Simulation summary

Formula & Space group & Case & Method & Calculated band gap [eV] & experiment \\
\hline
YScO3 & P63/mmc & - & DFT-LDA & 3.09 & YScO3 (phase not stated): band gap = 5.8 eV (film, co-sputtered on Ge) \\
ScAl3O6 & R3 & uniaxial strain ε = +1.2% along [0001] & r2SCAN meta-GGA & 5.78 & - \\
In2Sn & Fm-3m & - & HSE06 hybrid DFT & 0.00 & - \\
Ni3Cu3Sn2 & Pmm2 & +3% (100) biaxial strain & r2SCAN meta-GGA & 0.00 & - \\